{"formula": "BaCrN2", "sg": "Cmce", "xc": "DFT (r2SCAN)", "largest local moment [Bohr magnetons]": 1.03, "saturation magnetisation μ_0M_s [T]": 0.00, "absolute value of the spin polarization at E_F [%]": 0.00, "energy by which FM order is favored over the best competing order [meV per magnetic atom]": -81}
{"formula": "Nb2MnFe3", "sg": "P6_3/mmc", "xc": "DFT (r2SCAN)", "largest local moment [Bohr magnetons]": 2.79, "saturation magnetisation μ_0M_s [T]": 0.30, "absolute value of the spin polarization at E_F [%]": 5, "energy by which FM order is favored over the best competing order [meV per magnetic atom]": -48}
{"formula": "CaRuO4", "sg": "Pbcn", "xc": "DFT (r2SCAN)", "largest local moment [Bohr magnetons]": 0.84, "saturation magnetisation μ_0M_s [T]": 0.00, "energy by which FM order is favored over the best competing order [meV per magnetic atom]": -18}
{"formula": "SrLaO2(O2)", "sg": "Cm", "xc": "DFT (r2SCAN)", "remark": "the magnetic order is undecided", "largest local moment [Bohr magnetons]": 0.31, "saturation magnetisation μ_0M_s [T]": 0.12, "energy by which FM order is favored over the best competing order [meV per magnetic atom]": 0.0}
{"formula": "YTi2Fe9", "sg": "R-3m", "xc": "DFT (r2SCAN)", "largest local moment [Bohr magnetons]": 2.67, "saturation magnetisation μ_0M_s [T]": 1.23, "absolute value of the spin polarization at E_F [%]": 32}
{"formula": "LiV(HPO4)(PO4)", "sg": "Pc", "xc": "r²SCAN+U", "remark": "the magnetic order is undecided", "largest local moment [Bohr magnetons]": 0.79, "saturation magnetisation μ_0M_s [T]": 0.09, "energy by which FM order is favored over the best competing order [meV per magnetic atom]": 0.0}
{"formula": "CrTiO4", "sg": "P2_1/c", "xc": "r²SCAN+U", "largest local moment [Bohr magnetons]": 1.83, "saturation magnetisation μ_0M_s [T]": 0.39, "absolute value of the spin polarization at E_F [%]": 100, "energy by which FM order is favored over the best competing order [meV per magnetic atom]": 6}
{"formula": "GdCo4B4", "sg": "P4_2/nmc", "xc": "DFT (r2SCAN)", "largest local moment [Bohr magnetons]": 6.95, "saturation magnetisation μ_0M_s [T]": 1.28, "absolute value of the spin polarization at E_F [%]": 63, "energy by which FM order is favored over the best competing order [meV per magnetic atom]": 12}
{"formula": "Na2Ba2In", "sg": "P4/mbm", "xc": "DFT (r2SCAN)", "largest local moment [Bohr magnetons]": 0.06, "saturation magnetisation μ_0M_s [T]": 0.00, "absolute value of the spin polarization at E_F [%]": 0.00}
{"formula": "Sc5NiPb3", "sg": "P6_3/mcm", "xc": "DFT (r2SCAN)", "largest local moment [Bohr magnetons]": 0.26, "saturation magnetisation μ_0M_s [T]": 0.00, "absolute value of the spin polarization at E_F [%]": 0.00, "energy by which FM order is favored over the best competing order [meV per magnetic atom]": -6}
{"formula": "Fe5Co4Ge", "sg": "R-3m", "xc": "DFT (r2SCAN)", "largest local moment [Bohr magnetons]": 2.98, "saturation magnetisation μ_0M_s [T]": 2.04, "absolute value of the spin polarization at E_F [%]": 41, "energy by which FM order is favored over the best competing order [meV per magnetic atom]": 51}
{"formula": "HfCrSi", "sg": "Pnma", "xc": "DFT (r2SCAN)", "largest local moment [Bohr magnetons]": 2.52, "saturation magnetisation μ_0M_s [T]": 0.00, "absolute value of the spin polarization at E_F [%]": 0.00, "energy by which FM order is favored over the best competing order [meV per magnetic atom]": -220}
{"formula": "Hf2RuAl3", "sg": "P6_3/mmc", "xc": "DFT (r2SCAN)", "remark": "the magnetic order is undecided", "largest local moment [Bohr magnetons]": 0.13, "saturation magnetisation μ_0M_s [T]": 0.05, "absolute value of the spin polarization at E_F [%]": 28, "energy by which FM order is favored over the best competing order [meV per magnetic atom]": 3}
{"formula": "LiEuSn", "sg": "P-6m2", "xc": "DFT (r2SCAN)", "remark": "the magnetic order is undecided", "largest local moment [Bohr magnetons]": 6.85, "saturation magnetisation μ_0M_s [T]": 0.00, "absolute value of the spin polarization at E_F [%]": 0.00, "energy by which FM order is favored over the best competing order [meV per magnetic atom]": -12}
{"formula": "Fe2Zn", "sg": "P-3m1", "xc": "DFT (r2SCAN)", "largest local moment [Bohr magnetons]": 2.57, "saturation magnetisation μ_0M_s [T]": 1.53, "absolute value of the spin polarization at E_F [%]": 30, "energy by which FM order is favored over the best competing order [meV per magnetic atom]": 66}
{"formula": "CaMnO2", "sg": "R-3m", "xc": "DFT (r2SCAN)", "largest local moment [Bohr magnetons]": 4.24, "saturation magnetisation μ_0M_s [T]": 0.00, "energy by which FM order is favored over the best competing order [meV per magnetic atom]": -20}